DFT results

Ga₄In₂Si₃O₁₅ (P2₁/m)
functional: HSEsol
computed lowest direct bandgap: 4.90 eV
computed E_gap with SO coupling: 4.85 eV
density: 4.63 g/cm^3
E_compound − E_competing phases: 66 meV/atom

PtCuAu6 (Fm-3m)
functional: r2SCAN
shear modulus: 29 GPa
E: 81 GPa

Al₅BeMg₉Cu₄LiTe₂₀ (I4̄)
functional: derived from HSE06, and from the study of doping limits (r2SCAN+rVV10, against HSE06's band edges)
doping-limit window width: 0.62 eV

PtSb₂P₆O₂₂ (R3̄)
functional: G0W0 from r2SCAN
computed G0W0 band gap: 3.83 eV

C40 niobium disilicide, temperature: 1600
functional: PET-MAD
maximum minus minimum axial CTE (300–1600 K, uMLIP MD): 1.2 ppm/K

Ga₇InZnMg₃Te₁₆ (P4̄)
functional: r2SCAN
bulk modulus: 30 GPa

CuLuI₄ (Pc), (010) face
functional: r2SCAN
VBM depth below vacuum: 6.04 eV

InMgSbTe (P4₂/m)
functional: HSE06
computed lowest direct bandgap: 1.70 eV
computed E_gap with SO coupling: 1.51 eV

In₁₂Ba₁₀OSe₉ (Cm)
functional: r2SCAN+rVV10
magnetic moment: 0.00 μ_B/atom

LaSr₄SbTe₂Se₂ (R3m)
functional: r2SCAN+rVV10
magnetic moment: 0.00 μ_B/atom

Ga₅In₃O₁₂ (Ia3̄d)
functional: r2SCAN
ionisation energy of a hydrogen-like donor: 18.4 meV
hydrogenic donor radius: 27.6 angstrom
static permittivity εs in the screened Coulomb potential of a point charge: 14.2

Ce2Gd4NiO12 (P-1)
functional: r2SCAN
formation energy per atom: -3.24 eV/atom